DFT results

Q: What does DFT-PBEsol give for Mn2Fr2BrCl5 [Amm2, #38] (uniaxial ε_[100] = +2.4%, ε_⊥ = 0) (remark: not the ground state; without LO-TO splitting)?
A: The highest-frequency Γ mode without LO–TO splitting is 263 cm^-1.